Calculated properties

Calculations on a-Ta0.41Hf0.27Zr0.27Al0.05O2.18 with r2SCAN+rVV10 (remark: a learned potential made the glass) yield an electronic dielectric constant of 4.45 and a static dielectric constant of 21.9.

Calculations on amorphous Si57B31Al12 oxynitride with 15% N with r2SCAN+rVV10 (remark: a learned potential made the glass) yield an electronic dielectric constant of 2.45 and a static dielectric constant of 4.70.